With TM, we obtain for neutral Be_Zn (site 1 of 4) in trigonal Be2Zn4SSe5 (P3m1) (relative to the pure elements, supercell of 48 atoms) (remark: doubtful: it includes the strain energy of another functional's geometry) a formation energy of -0.25 eV. With HSE06, we obtain for monoclinic Ca2VMnO7 (Cm) a lattice constant a of 7.185 Å, a lattice constant b of 9.309 Å and a lattice constant c of 4.907 Å. With MACE-MPA-0 (machine-learned potential), we obtain for trigonal BaFeTeO6 (P312) a bulk modulus of 65 GPa. Calculations on Sr_Rh in hexagonal WRh3 (P63/mmc) (5.56% Sr doping) with AM05 yield a density of states within about 0.4 eV of the Fermi level of 0.794 states/eV per atom. With r²SCAN, we obtain for monoclinic Nb2TaV2Al (C2/m) a volume of 16.2 Å³ per atom. Calculations on K2BeGeCl6 (R3) with optB86b-vdW (remark: doubtful: it includes the strain energy of another functional's geometry) yield a formation energy of -1.64 eV per atom. Calculations on the (010) surface of YWN3 (Pmc21) (5.9 Å film) with LDA yield an electron affinity of 4.18 eV. Calculations on the (1 0 0) facet of tetragonal BaFeP (P4/nmm) (5.7 Å thick layer) with HSE06 (remark: doubtful) yield a work function of 2.54 eV. Calculations on neutral V_Al (site 3 of 5) in tetragonal Ba2MgAl7 (P-4m2) (30 atoms/cell) with r²SCAN yield a mean outward shift of the defect site's first shell of neighbours of 0.042 Å and a largest shift of a host atom of 0.131 Å. With HISS, we obtain for Cu substituting for Zn (site 2 of 2) in BeZn4S5 (I-4m2) (1 in 20) a computed widest gap near the Fermi level of 2.779 eV, a computed gap between filled and empty levels of 1.461 eV, a net spin moment of the cell of 1 μB and a largest spin moment on one atom of 0.587 μB. With PET-OMat-S (machine-learned potential), we obtain for hexagonal NbMnAs (P-62m) (remark: not the ground state) a lowest optical phonon at the zone centre (negative if imaginary) of 92.27 cm⁻¹. Calculations on orthorhombic Ru3GaAl2 (Cmmm) with GGA-PBEsol yield a volume of 13.2 Å³ per atom.